{"compound": "Ir", "space_group": "Fm-3m", "system": "H migration by the interstitial mechanism, no tunneling", "method": "r2SCAN+rVV10 + harmonic transition-state theory on rescaled r2SCAN geometries and vibrations", "remark": "the same calculation in r2SCAN missed its lab check on activation energies", "log10 of the diffusivity in m²/s (100 °C)": -12.8, "log10 of the diffusivity in m²/s (400 °C)": -10.1, "log10 of the diffusivity in m²/s (800 °C)": -8.9, "activation energy of diffusion (Arrhenius slope at 400 °C) [eV]": 0.44, "log10 of the diffusion prefactor D0 in m²/s (400 °C)": -6.8}
{"compound": "α-Al2O3", "space_group": "R-3c", "system": "interstitial Cu, in its lowest form at each charge", "method": "r²SCAN", "remark": "not checked against measurements", "transition level above valence band (+3/+2) [eV]": 0.47, "pressure coefficient of the transition level's height above the valence band (+3/+2) [meV/GPa]": -15, "pressure coefficient of the transition level's depth below the conduction band (+3/+2) [meV/GPa]": 65}
{"compound": "an isolated pair of neutral Hf and Os atoms", "system": "lowest electronic state found, relative to the separate atoms", "method": "scalar-relativistic LDA", "remark": "not checked against measurements", "interaction energy (0.45 Å apart) [eV]": 7224.9, "interaction energy (0.5 Å apart) [eV]": 5074.5, "interaction energy (0.6 Å apart) [eV]": 2563.5, "interaction energy (0.7 Å apart) [eV]": 1376.6, "interaction energy (0.8 Å apart) [eV]": 772.9, "interaction energy (0.9 Å apart) [eV]": 443.8}
{"compound": "gaseous Zn(C8H14NO)2 (C8H14NO has SMILES CCCN=C(C)C=C(C)[O-])", "system": "from the crystal with space group C2, 2 formula units per primitive cell", "method": "rev-vdW-DF2", "dipole moment [D]": 2.87, "mean Zn-O bond length [Å]": 1.958, "mean Zn-N bond length [Å]": 1.982}
{"compound": "thermal ALD of Mo on Mo(111) using MoCl5 and CH3OH", "system": "doses: 10 Pa for 2 s then 100 Pa for 10 s, with 5 s purges", "method": "a mean-field microkinetic model on RPBE//rev-vdW-DF2 (worse than guessing on published processes)", "remark": "this model missed its lab check; saturation is unsure, as dense layers rebuild the surface; etching, with solid Mo2C favoured; that may be false, as this functional puts deposition too far uphill", "net Mo growth per cycle (400 °C) [atoms/nm²]": -84}
{"compound": "underdense amorphous InGaZnO4 of density 5.53 g/cm³", "system": "O atom (bonded to 1 In, 1 Ga and 2 Zn; 2.67 Å from the defect) at an O vacancy holding one H (charge +1; as H on metal; the missing O was bonded to 3 In and 1 Zn; nearest metals In at 1.8 Å, In at 2.5 Å, In at 2.8 Å, In at 2.9 Å and Zn at 3.0 Å)", "method": "LAK on r2SCAN geometries", "remark": "such values missed their lab check; a learned potential made the glass", "quadrupole coupling C_Q of ¹⁷O [MHz]": 3.32}
{"compound": "amorphous In-Ga-Zn-O (In:Ga:Zn = 1:1:2)", "system": "Zn atom (bonded to 4 O; 2.94 Å from the defect) at interstitial H (charge -1; as H on metal; nearest metals Zn at 1.7 Å, In at 1.9 Å, Zn at 2.3 Å, Zn at 2.9 Å and Ga at 3.1 Å)", "method": "r²SCAN", "remark": "not checked against measurements; a learned potential made the glass; usually not the lowest form at this charge; includes a lasting rearrangement of the glass; without the cell's charged background, about 0.2 eV higher per unit of positive charge; with the core hole its sign may differ", "initial-state Zn 1s binding-energy shift (relative to its element's mean in the defect-free film) [eV]": -0.01, "initial-state Zn 1s binding-energy shift (relative to the same atom without the defect) [eV]": -0.10}
{"compound": "gas-phase dissociative electron attachment e⁻ + GeMe2(SiH3) → GeMe(SiH3)⁻ + CH3", "method": "r2SCAN-D4//ωB97X-D3(BJ)", "remark": "not checked against measurements", "thermochemical threshold energy at 0 K [eV]": 0.77}